Calculated properties

PBEsol on HSE06 geometries predicts that the Ca_Ga defect in hexagonal gallium nitride (charge 0, spin 1/2, about Cs symmetry, nucleus: Ga with 4 N at 1.93 to 1.95 Å, 3.38 Å from the atom with the most spin) has a ⁶⁹Ga nuclear quadrupole coupling eQV_zz/h of -2.34 MHz and a local spin population from Voronoi analysis of -0.001 electrons.
HSE06 gives an Al_Ga-Be_Ga pair in beta-gallium(III) oxide (charge +1, spin 1, on the Ga site with 4 O at a mean 1.84 Å and the Ga site with 6 O at a mean 2.00 Å, about C1 symmetry, nucleus: Ga with 6 O at 1.91 to 2.18 Å, 2.18 Å from the atom with the most spin) a ⁶⁹Ga nuclear quadrupole coupling eQV_zz/h of 27.6 MHz, an EFG asymmetry parameter η of 0.21, a local spin population from Voronoi analysis of -0.006 electrons, a site-projected net spin of s character (PAW sphere) of -0.002 electrons and an integrated p spin density inside the atomic PAW sphere of -0.004 electrons.